{"formula": "rhombohedral Br₈In₃MgTl₃", "sg": "R3̄m, #166", "xc": "r2SCAN+rVV10", "mean Tl Bader volume [Å³]": 33.0, "mean Mg Bader volume [Å³]": 6.2, "mean In Bader volume [Å³]": 31.9, "mean Br Bader volume [Å³]": 38.3}
{"formula": "triclinic C₁₄H₁₅BrClN₃O₃", "sg": "P1̄, #2", "xc": "r2SCAN+rVV10", "electron occupation of the 2p subshell per nitrogen atom": 2.9, "occupied N 2p band center relative to the valence band maximum [eV]": -5.79, "electron occupation of the 4p subshell per bromine atom": 4.9, "occupied Br 4p band center relative to the valence band maximum [eV]": -3.44, "electron occupation of the 3p subshell per chlorine atom": 5.0, "occupied Cl 3p band center relative to the valence band maximum [eV]": -4.38}
{"formula": "RuIrGe2", "sg": "Pmc21", "xc": "r²SCAN", "Ru-4d N(EF) per eV per Ru atom": 0.49, "Ir-5d N(EF) per eV per Ir atom": 0.36, "Ge-4s N(EF) per eV per Ge atom": 0.022, "Ge-4p N(EF) per eV per Ge atom": 0.13}
{"formula": "orthorhombic GeS₄Sr₂", "sg": "Ama2, #40", "xc": "r2SCAN+rVV10 shifted to the HSE06 gap", "refractive index n (λ → ∞)": 2.18, "optical dielectric constant": 4.75, "optical constant n at 589 nm": 2.26, "double refraction at long wavelengths": 0.050, "birefringence (λ = 589 nm)": 0.056, "Vd": 20}
{"formula": "monoclinic AgCl₆Li₂Pb", "sg": "C2/c, #15", "xc": "r2SCAN+rVV10", "principal component of the electric field gradient at the lithium site [×10²¹ V/m²]": 0.034, "ηQ(Li)": 0.67, "absolute value of eQV_zz/h at the lithium nucleus [MHz]": 0.033, "max. NQR freq. (Li) [MHz]": 0.018, "principal component of the electric field gradient at the silver site [×10²¹ V/m²]": 2.82, "ηQ(Ag)": 0.82}
{"formula": "MoTeS", "sg": "R3m", "xc": "r2SCAN+rVV10", "principal component of the electric field gradient at the sulfur site [×10²¹ V/m²]": -4.85, "ηQ(S)": 0.00, "absolute value of eQV_zz/h at the sulfur nucleus [MHz]": 8.14, "max. NQR freq. (S) [MHz]": 4.07}
{"formula": "orthorhombic AsCsKP₂", "sg": "Fmmm, #69", "xc": "r2SCAN+rVV10", "mean Cs Bader volume [Å³]": 37.9, "mean K Bader volume [Å³]": 22.3, "mean As Bader volume [Å³]": 36.1, "mean P Bader volume [Å³]": 29.9}
{"formula": "alpha-O₄TeV", "xc": "r2SCAN+U", "principal component of the electric field gradient at the vanadium site [×10²¹ V/m²]": 2.83, "ηQ(V)": 0.64, "absolute value of eQV_zz/h at the vanadium nucleus [MHz]": 3.56, "max. NQR freq. (V) [MHz]": 0.731, "principal component of the electric field gradient at the tellurium site [×10²¹ V/m²]": -42.7, "ηQ(Te)": 0.21}
{"formula": "trigonal CrHgIO₆", "sg": "P312, #149", "xc": "r²SCAN", "Cr-site μ_spin magnitude (incl. SOC) [μB]": 2.33}
{"formula": "rhombohedral F₆GaSr", "sg": "R3̄m, #166", "xc": "r²SCAN", "Curie point [K]": 93, "T_ord (mean field) [K]": 190, "TCW [K]": 190, "energy width of the spin-wave spectrum [meV]": 1140}
{"formula": "rhombohedral B₁₂Fr₃H₁₂I", "sg": "R3̄m, #166", "xc": "r²SCAN", "ΔE(VB1–VB2) [eV]": 0.00}
{"formula": "monoclinic Cl₈Pd₂Rb", "sg": "C2/m, #12", "xc": "r2SCAN+rVV10", "volume [A^3/atom]": 23.8}